DFT results

Calculations on LiSiBS4 (I-4, No. 82) with DFT (r2SCAN) yield an average volume per atom of 17.9 Å3/atom.

Calculations on LaMo2As2 (Immm, No. 71) with DFT (r2SCAN) yield a total magnetic moment per atom of 0.00 μB per atom.

With r2SCAN with spin-orbit coupling, ΔSCF scaled to measurement, we obtain for Rb2HfO3 (Pnma, No. 62) a Bi³⁺ A-band absorption energy of 3.15 eV.

Calculations on TlCdAsS3 (Pmn21) with r2SCAN+rVV10 yield a total magnetic moment per atom of 0.00 μB per atom.